Simulation summary

- a-InGaZnO₄ (cooling rate 270 K/ps), Zn atom (bonded to 4 O; 3.12 Å from the defect) at an O vacancy (charge +2; the missing O was bonded to 1 In, 1 Ga and 1 Zn; nearest metals Ga at 1.7 Å, Zn at 2.4 Å, In at 2.9 Å, Zn at 3.1 Å and In at 3.6 Å): HSE06 on r²SCAN geometries (remark: such values missed their lab check; a learned potential made the glass; the structure isn't a minimum in HSE06) nuclear quadrupole coupling constant C_Q of ⁶⁷Zn 20.9 MHz
- alpha-quartz silicon dioxide, N at an interstitial site, total magnetic moment 0 μB for q = -1 and 1 μB for q = -2, metastable configuration at q = -1: DD-r²SCAN (remark: one charge is never the lowest (negative U)) (-1/-2) defect level above the top of the valence band 7.98 eV, (-1/-2) defect level below the bottom of the conduction band 2.60 eV